First-principles data

HSE06+SOC gives free holes in ilmenite NaO₃Sb (remark: The holes are so heavy that they may hop rather than move in bands, which the calculation assumes) a S (300 K, doping 1e+18 cm⁻³) of 834 μV/K, a S (300 K, doping 1e+19 cm⁻³) of 636 μV/K, a S (300 K, doping 1e+20 cm⁻³) of 438 μV/K and a S (300 K, doping 1e+21 cm⁻³) of 241 μV/K.
HSE06+SOC predicts that free holes in Br₄NbOTl (C2) has a S (300 K, doping 1e+18 cm⁻³) of 460 μV/K, a S (300 K, doping 1e+19 cm⁻³) of 267 μV/K, a S (300 K, doping 1e+20 cm⁻³) of 106 μV/K and a S (300 K, doping 1e+21 cm⁻³) of 40 μV/K.
HSE06+SOC predicts that CB electrons in CdO₄S (Cmcm) has a S (300 K, doping 1e+18 cm⁻³) of -389 μV/K, a S (300 K, doping 1e+19 cm⁻³) of -200 μV/K and a S (300 K, doping 1e+20 cm⁻³) of -61 μV/K.
r2SCAN+SOC gives CB electrons in matlockite (ClFPb) a S (300 K, doping 1e+18 cm⁻³) of -412 μV/K, a S (300 K, doping 1e+19 cm⁻³) of -221 μV/K, a S (300 K, doping 1e+20 cm⁻³) of -73 μV/K and a S (300 K, doping 1e+21 cm⁻³) of -63 μV/K.
HSE06+SOC predicts that free holes in Cd₂HgS₂Se (Cmc2₁) has a S (300 K, doping 1e+18 cm⁻³) of 523 μV/K, a S (300 K, doping 1e+19 cm⁻³) of 328 μV/K, a S (300 K, doping 1e+20 cm⁻³) of 152 μV/K and a S (300 K, doping 1e+21 cm⁻³) of 58 μV/K.
HSE06+SOC predicts that holes in SrNb2O4 (Pbcm) has a S (300 K, doping 1e+18 cm⁻³) of 436 μV/K, a S (300 K, doping 1e+19 cm⁻³) of 243 μV/K, a S (300 K, doping 1e+20 cm⁻³) of 88 μV/K and a S (300 K, doping 1e+21 cm⁻³) of 23 μV/K.
r2SCAN+SOC predicts that free holes in ordered Mg₀.₅Zn₀.₅SiAs₂ (I4̄) has a S (300 K, doping 1e+18 cm⁻³) of 398 μV/K, a S (300 K, doping 1e+19 cm⁻³) of 226 μV/K, a S (300 K, doping 1e+20 cm⁻³) of 122 μV/K and a S (300 K, doping 1e+21 cm⁻³) of 51 μV/K.
r2SCAN+SOC predicts that CB electrons in Ba₂LaNbO₆ (C2/m) has a S (300 K, doping 1e+18 cm⁻³) of -549 μV/K, a S (300 K, doping 1e+19 cm⁻³) of -354 μV/K, a S (300 K, doping 1e+20 cm⁻³) of -185 μV/K and a S (300 K, doping 1e+21 cm⁻³) of -80 μV/K.
HSE06+SOC gives CB electrons in AlBeNa₃O₈Si₂ (P2₁2₁2) a S (300 K, doping 1e+18 cm⁻³) of -403 μV/K, a S (300 K, doping 1e+19 cm⁻³) of -212 μV/K and a S (300 K, doping 1e+20 cm⁻³) of -68 μV/K.
r2SCAN+SOC predicts that free holes in C₄H₈BNaO₄ (C2/c) has a S (300 K, doping 1e+18 cm⁻³) of 677 μV/K, a S (300 K, doping 1e+19 cm⁻³) of 479 μV/K, a S (300 K, doping 1e+20 cm⁻³) of 283 μV/K and a S (300 K, doping 1e+21 cm⁻³) of 99 μV/K.
HSE06+SOC predicts that CB electrons in Na₂O₇P₂Pd (C2/c) (remark: The electrons are so heavy that they may hop rather than move in bands, which the calculation assumes) has a S (300 K, doping 1e+18 cm⁻³) of -725 μV/K, a S (300 K, doping 1e+19 cm⁻³) of -527 μV/K, a S (300 K, doping 1e+20 cm⁻³) of -329 μV/K and a S (300 K, doping 1e+21 cm⁻³) of -131 μV/K.
HSE06+SOC predicts that electrons in CaBe2As2 (P-3m1) has a S (300 K, doping 1e+18 cm⁻³) of -597 μV/K, a S (300 K, doping 1e+19 cm⁻³) of -399 μV/K, a S (300 K, doping 1e+20 cm⁻³) of -206 μV/K and a S (300 K, doping 1e+21 cm⁻³) of -52 μV/K.
HSE06+SOC gives CB electrons in S₃Sr₂Zn (Pnma) a S (300 K, doping 1e+18 cm⁻³) of -406 μV/K, a S (300 K, doping 1e+19 cm⁻³) of -216 μV/K and a S (300 K, doping 1e+20 cm⁻³) of -72 μV/K.
r2SCAN+SOC predicts that free holes in BaO₆V₂ (P3̄1m) has a S (300 K, doping 1e+18 cm⁻³) of 509 μV/K, a S (300 K, doping 1e+19 cm⁻³) of 313 μV/K, a S (300 K, doping 1e+20 cm⁻³) of 138 μV/K and a S (300 K, doping 1e+21 cm⁻³) of 74 μV/K.
r2SCAN+SOC predicts that free holes in O₃Rb₂Sn₂ (R3̄m) has a S (300 K, doping 1e+18 cm⁻³) of 321 μV/K, a S (300 K, doping 1e+19 cm⁻³) of 143 μV/K and a S (300 K, doping 1e+20 cm⁻³) of 42 μV/K.
r2SCAN+SOC predicts that CB electrons in MgTe (R3m) has a S (300 K, doping 1e+18 cm⁻³) of -286 μV/K, a S (300 K, doping 1e+19 cm⁻³) of -116 μV/K, a S (300 K, doping 1e+20 cm⁻³) of -80 μV/K and a S (300 K, doping 1e+21 cm⁻³) of -46 μV/K.
r2SCAN+SOC gives electrons in C16H16I2O14Zn2 (C2) (remark: The electrons are so heavy that they may hop rather than move in bands, which the calculation assumes) a S (300 K, doping 1e+18 cm⁻³) of -717 μV/K, a S (300 K, doping 1e+19 cm⁻³) of -519 μV/K, a S (300 K, doping 1e+20 cm⁻³) of -318 μV/K and a S (300 K, doping 1e+21 cm⁻³) of -97 μV/K.
HSE06+SOC predicts that CB electrons in CuHfSe₃Tl (Cmcm) has a S (300 K, doping 1e+18 cm⁻³) of -607 μV/K, a S (300 K, doping 1e+19 cm⁻³) of -412 μV/K, a S (300 K, doping 1e+20 cm⁻³) of -237 μV/K and a S (300 K, doping 1e+21 cm⁻³) of -71 μV/K.
r2SCAN+SOC gives CB electrons in ordered Mg₀.₅Zn₀.₅Te (Cm) a S (300 K, doping 1e+18 cm⁻³) of -280 μV/K, a S (300 K, doping 1e+19 cm⁻³) of -115 μV/K and a S (300 K, doping 1e+20 cm⁻³) of -58 μV/K.
HSE06+SOC gives CB electrons in BaMgO₂ (P3₁21) a S (300 K, doping 1e+18 cm⁻³) of -388 μV/K, a S (300 K, doping 1e+19 cm⁻³) of -199 μV/K and a S (300 K, doping 1e+20 cm⁻³) of -62 μV/K.
HSE06+SOC predicts that free holes in BaCu₃InS₄ (Ama2) has a S (300 K, doping 1e+18 cm⁻³) of 615 μV/K, a S (300 K, doping 1e+19 cm⁻³) of 418 μV/K, a S (300 K, doping 1e+20 cm⁻³) of 226 μV/K and a S (300 K, doping 1e+21 cm⁻³) of 62 μV/K.
HSE06+SOC predicts that electrons in BeAlSiO4(OH) (P21/c) has a S (300 K, doping 1e+18 cm⁻³) of -396 μV/K, a S (300 K, doping 1e+19 cm⁻³) of -206 μV/K and a S (300 K, doping 1e+20 cm⁻³) of -66 μV/K.
HSE06+SOC gives CB electrons in half-Heusler BiNiY (F4̄3m) a S (300 K, doping 1e+18 cm⁻³) of -129 μV/K, a S (300 K, doping 1e+19 cm⁻³) of -368 μV/K, a S (300 K, doping 1e+20 cm⁻³) of -193 μV/K and a S (300 K, doping 1e+21 cm⁻³) of -47 μV/K.
HSE06+SOC predicts that CB electrons in Ag₂CdS₄Si (I4̄2m) has a S (300 K, doping 1e+18 cm⁻³) of -305 μV/K, a S (300 K, doping 1e+19 cm⁻³) of -129 μV/K and a S (300 K, doping 1e+20 cm⁻³) of -35 μV/K.